Simulation summary

Within RPBE, F solute atom at the [001] symmetric tilt Σ5 (310) grain boundary in face-centred cubic Au (Γ = 1/0.54 atoms/nm²) (remark: the same calculation in r2SCAN missed its lab check) is found to have a ΔE_seg for the most stable segregation site, bulk Au substitutional reference (negative = attractive) of -0.25 eV.